Q: What does HSE06 on r2SCAN geometries give for a Zn atom (bonded to 4 O; 3.55 Å from the defect) at interstitial H (charge +1; as a hydroxyl; nearest metals Zn at 2.4 Å, Ga at 2.4 Å, In at 2.6 Å, In at 2.6 Å and In at 2.7 Å) in amorphous In-Ga-Zn-O (In:Ga:Zn = 1:2:1) (remark: such values missed their lab check; a learned potential made the glass)?
A: The ⁶⁷Zn quadrupolar coupling constant C_Q is 16.6 MHz.

Task: estimate the r2SCAN meta-GGA result for a Zn atom (bonded to 4 O; 2.82 Å from the defect) at interstitial H (charge +1; as a hydroxyl; nearest metals Zn at 2.6 Å, In at 2.6 Å, Ga at 2.6 Å, In at 2.7 Å and Zn at 2.8 Å) in InGaZnO$_4$ in the amorphous phase (remark: such values missed their lab check; a learned potential made the glass; includes a lasting rearrangement of the glass).
Answer: ⁶⁷Zn quadrupolar coupling constant C_Q 23.9 MHz and asymmetry parameter of the nuclear quadrupole interaction 0.47

Q: What does r2SCAN with semicore states give for a Zn atom (bonded to 5 O at 1.89 to 2.48 Å) in amorphous In-Ga-Zn-O (In:Ga:Zn = 3:2:1) (quenched, defect-free, sample ID 8) (remark: such values missed their lab check; a learned potential made the glass)?
A: The ⁶⁷Zn quadrupolar coupling constant C_Q is -33.9 MHz.

Task: estimate the r2SCAN meta-GGA result for a Zn atom (bonded to 4 O; 2.95 Å from the defect) at an O vacancy (charge +2; the missing O was bonded to 1 In and 4 Zn; nearest metals Zn at 2.0 Å, Zn at 2.1 Å, Zn at 2.3 Å, In at 2.4 Å and Zn at 3.0 Å) in amorphous In-Zn mixed oxide with a molar In-to-Zn ratio of 1:3 (remark: such values missed their lab check; a learned potential made the glass; includes a lasting rearrangement of the glass).
Answer: ⁶⁷Zn quadrupolar coupling constant C_Q 23.3 MHz and asymmetry parameter of the nuclear quadrupole interaction 0.82